We ran r2SCAN+rVV10 on the band of the bend of SiH bonded to three Si (2 modes per cell) at the reacting site before the step Si-H* + SiPh(OMe)3 → Si-SiPh(OMe)2* + MeOH on H–Si(100)(2×1) with one Si–H bond per dimer atom (lateral cell size 1.2 nm²) and found that its harmonic vibrational frequency (intensity-weighted average) is 619 cm⁻¹ and its harmonic frequency of the deuterated isotopologue (D replacing H) is 458 cm⁻¹.

When the Si-Mg pair (SiC–MgSi) in 4H-silicon carbide in P63mc (4H polytype, charge +3, Cs symmetry, local vibrational mode: the 3rd highest of 4, mostly of atoms other than the defect's Si, in a phonon gap) is calculated with RPBE at r2SCAN's lattice (remark: its lab check passed, but had no case like this), the harmonic vibrational frequency is 652 cm⁻¹.